Ti2Co2Cu (space group P4/mbm), (100) surface, 6.7 Å film by HSE06 → WF 3.65 eV